First-principles data

| crystal | symmetry | functional | E_form [eV per atom] |
|---|---|---|---|
| IrB (iridium monoboride) | P-6m2 | r2SCAN | -0.21 |
| Ti3Ta2C4 | P-3m1 | r2SCAN | -0.91 |